Computed values

Crystal; Symmetry; Functional; Cohesive energy [eV/atom]; experiment
Al2TeSe4; I4/m; AFQMC; 3.574; -
BeCu2Br4; No. 121; AFQMC; 3.142; -
MgCdB4C4; P2/m; AFQMC; 5.651; -
TeSbI; No. 156; AFQMC; 2.446; -
AgBeAs; No. 194; AFQMC; 3.075; -
CsAlF4; P4/mmm; AFQMC; 4.948; -
AlB2As3; No. 119; AFQMC; 4.200; -
ordered ZnSn0.5Si0.5N2; No. 82; AFQMC; 4.311; -
BaCdBO3F; P-6; AFQMC; 5.288; -
Ba2CaB2O6; No. 166; AFQMC; 6.237; -
ordered Cs0.5K0.5Br0.5I0.5; No. 160; AFQMC; 2.961; -
KClF; No. 139; AFQMC; 3.034; -
BaHOI; No. 186; AFQMC; 4.130; -
SeOF2; No. 1; AFQMC; 3.111; -
Ba2SeTe; R-3m; AFQMC; 4.423; -
perovskite KZnF3; Pm-3m; AFQMC; 3.807; -
oxide argyrodite Li6PO5Br; -; AFQMC; 4.566; -
B2CS; No. 122; AFQMC; 5.901; -
LiSr2AgO4; No. 123; AFQMC; 4.325; -
Ba3Bi2; No. 164; AFQMC; 3.197; -
B2Al2NP3; No. 5; AFQMC; 4.797; -
Al3BP4; Pmm2; AFQMC; 4.404; -
MoS2; No. 187; AFQMC; 5.265; MoS2 (P63/mmc): cohesive energy 5.13 eV per atom (heats of formation)